Computed values

compound; space group; system; functional; remark; result
Sc2Ge2Te5; P-3m1; biaxial ε∥ = -1.6%, (10-10) plane; HSE06; -; calculated minimum direct band gap 0.866 eV
scheelite-type rubidium pertechnetate; -; -; B3LYP; -; calculated band gap Eg 5.24 eV
Ge3As4; P63/m; -; r2SCAN; -; average DOS within approximately ±0.4 eV of the Fermi level 0.233 states/eV per atom
Sc5NiN6; P-3m1; -; PBE; -; formation energy from the elements -1.46 eV atom⁻¹
211 MAX phase Nb2AlC; -; -; PBEsol; doubtful: it includes the strain energy of another functional's geometry; formation energy from the elements -0.60 eV atom⁻¹
NbW2Si6; C222; -; MACE-MPA-0 (machine-learned potential); -; "polycrystalline shear modulus in the Voigt-Reuss-Hill approximation 172.4 GPa; Hill-averaged Young's modulus 430.4 GPa"
layered hexagonal aluminum nitride; -; under biaxial strain of +1.5% in the (10-10) plane, other dimensions fixed; PBE; -; "average nearest-neighbor distance 1.925 angstrom; minimum distance from N to its nearest neighbors 1.925 angstrom; longest center-to-vertex distance in the N coordination polyhedron 2.125 angstrom"
Hf2VSe6; -; 2D sheet, strained -1% along both in-plane axes; PBE; -; vacuum work function 5.44 eV
Ba2Ru2N3F3; Fmm2; +1.6% uniaxial strain along [100], other dimensions held; PBE; -; "average DOS within approximately ±0.2 eV of the Fermi level 0.186 states/eV per atom; elastic strain energy 0.797 meV atom⁻¹; uniaxial stress σ (positive in tension) 1.056 GPa"
Ge3Si; P63mc; -1.6% biaxial strain in the (0001) plane; PBEsol; -; "elastic strain energy 6.917 meV atom⁻¹; average in-plane stress (tensile positive) -3.183 GPa"
TaNb2VO10; Pm; uniaxially strained by +2% along [010], zero transverse strain; r2SCAN; -; calculated band gap Eg 1.71 eV
Co3NiB2; Fmm2; ε_[010] = +0.75%, uniaxial; PBE; -; V/N 8.7 Å³/atom